DFT results

| crystal | space group | case | functional | ionization energy [eV] |
|---|---|---|---|---|
| Cs5AgBr4 | I4/mmm | (110) surface, 3.6 Å film | DFT (PBEsol) | 3.62 |
| CuYS₂ | P2₁2₁2₁, #19 | (001) surface plane, 6.2 Å film | r2SCAN meta-GGA | 5.62 |